monoclinic CdPbBr2I2 in C2/m, +3.38% shear strain between [010] and [001]
functional: r2SCAN+D3(BJ)
strain energy Es: 1.529 meV per atom
σ_shear: 0.401 GPa

hexagonal aluminium diboride in P6/mmm, +1% uniaxial strain along [0001], other dimensions held
functional: MACE-MPA-0 (machine-learned potential)
strain energy Es: 0.895 meV per atom
uniaxial stress σ (positive in tension): 3.373 GPa

MgCd4Se5 in R3m, -1.2% biaxial strain in the (0001) plane
functional: DFT (r2SCAN)
strain energy Es: 2.204 meV per atom
average of the two in-plane principal stresses (tension taken as positive): -1.048 GPa

trigonal Bi2SrO6 in P-31m, +3% biaxial strain in the (10-10) plane
functional: DFT (PBEsol)
strain energy Es: 10.12 meV per atom
average of the two in-plane principal stresses (tension taken as positive): 3.292 GPa

zinc-blende indium(III) phosphide, +2.4% uniaxial strain along [110]
functional: PET-MAD-S 1.6 (machine-learned potential)
strain energy Es: 3.304 meV per atom
uniaxial stress σ (positive in tension): 1.830 GPa

tetragonal scheelite bismuth orthovanadate, +2% biaxial strain in the (001) plane, other dimensions held
functional: DFT (r2SCAN)
strain energy Es: 10.21 meV per atom
average of the two in-plane principal stresses (tension taken as positive): 6.122 GPa

tetragonal ordered Mg0.4Zn0.6Te in I-4m2, +1.5% uniaxial strain along [110]
functional: r2SCAN+D4
strain energy Es: 0.710 meV per atom
uniaxial stress σ (positive in tension): 0.511 GPa

half-Heusler PtHfGe in F-43m, +1.2% uniaxial strain along [001]
functional: rSCAN
strain energy Es: 1.075 meV per atom
uniaxial stress σ (positive in tension): 1.512 GPa